{"compound": "monoclinic TiMoSe2Te2", "space_group": "#12", "method": "MACE-MPA-0 (machine-learned potential)", "remark": "doubtful: it includes the strain energy of another functional's geometry", "ΔH_f [eV atom⁻¹]": -0.61}
{"compound": "MnAuCoGe", "space_group": "F-43m", "method": "DFT (PBEsol)", "average volume per atom [Å³ per atom]": 13.9}
{"compound": "monoclinic N", "space_group": "#4", "system": "pressurized to 4 GPa", "method": "optB88-vdW", "average volume per atom [Å³ per atom]": 14.3}
{"compound": "tetragonal SrCa4Mg", "space_group": "#123", "method": "WC", "D(E) averaged from about 0.2 eV below to about 0.2 eV above E_F [states/eV per atom]": 1.102, "Hill-averaged shear modulus G_H [GPa]": 6.84, "VRH-averaged elastic modulus E [GPa]": 18.63, "second-order elastic constant C11 [GPa]": 30.54, "second-order elastic constant C12 [GPa]": 14.96, "second-order elastic constant C13 [GPa]": 21.76}
{"compound": "Zr3TiSb4", "space_group": "P-6m2", "system": "P-6m2 order with 0% unlike pairs", "method": "hybrid DFT (HSE06)", "remark": "doubtful: it includes the strain energy of another functional's geometry", "ΔH_f [eV atom⁻¹]": -0.72}
{"compound": "orthorhombic HfTaMn2", "space_group": "#65", "method": "PET-OMat-S (machine-learned potential)", "average volume per atom [Å³ per atom]": 15.0}
{"compound": "monoclinic BaSr2ZnTe4", "space_group": "#10", "method": "WC", "ΔH_f [eV atom⁻¹]": -1.27}
{"compound": "tetragonal PuNi2Si2", "space_group": "#139", "method": "DFT (r2SCAN)", "magnetic moment per atom [μB per atom]": 0.02}